[DFT (r2SCAN)] ordered Ge0.5Si0.5O2 (P21/c, no. 14), V_Ge^{0} center, relative to the pure elements, supercell of 36 atoms (remark: doubtful: it includes the strain energy of another functional's geometry): E_f = 11.97 eV
[revPBE] ordered Ga0.75Al0.25P0.5As0.5 (R3m, no. 160), P_Ga^{0} center (next to 3 As and 1 P), relative to the pure elements, supercell of 32 atoms (remark: doubtful): E_f = 2.27 eV
[SevenNet-0 (machine-learned potential)] NbP (I41md, no. 109), Nb_P^{0} center, (001) biaxial strain ε = +1%, 36-atom cell, P-rich limit: E_f = 5.53 eV
[DFT (PBE)] Ga3Al3NP5 (Cm, no. 8), Al_Ga^{0} center (next to 2 N and 2 P), relative to the pure elements, supercell of 36 atoms: E_f = -0.92 eV
[DFT (LDA)] Nb4C2PS (P-6m2), neutral S vacancy, under +2.4% of biaxial strain in the (0001) plane, 32-atom cell, from the pure elements (remark: doubtful: it includes the strain energy of another functional's geometry): E_f = 3.50 eV
[MACE-MPA-0 (machine-learned potential)] L11 NiCu (R-3m, no. 166), V_Ni^{0} center, 32-atom supercell, Cu-rich conditions: E_f = 1.44 eV
[r2SCAN+rVV10] tetragonal HfH2, N_i^{0} center, 24-atom supercell, H-rich conditions (remark: doubtful: it includes the strain energy of another functional's geometry): E_f = -0.41 eV
[DFT (PBEsol)] TiS (P-6m2, no. 187), Ti_S^{0} center, 36-atom supercell, Ti-rich conditions: E_f = 2.94 eV
[MACE-MPA-0 (machine-learned potential)] Mg3CdTe4 (P-43m), neutral Cd interstitial, 32-atom cell, from the pure elements: E_f = 1.77 eV
[DFT (PBE)] vacancy-ordered double perovskite Rb2WCl6, V_Rb^{0} center, relative to the pure elements, supercell of 36 atoms (remark: doubtful: it includes the strain energy of another functional's geometry): E_f = 2.55 eV
[MACE-MPA-0 (machine-learned potential)] Mn2Pt3Ni3 (P4mm, no. 99), Ni_Pt^{0} center (next to 4 Mn, 4 Ni and 4 Pt), relative to the pure elements, supercell of 32 atoms: E_f = 0.55 eV
[MACE-MPA-0 (machine-learned potential)] MoSTe (Cm, no. 8), H_i^{0} center, relative to the pure elements, supercell of 27 atoms (remark: doubtful: it includes the strain energy of another functional's geometry): E_f = 0.57 eV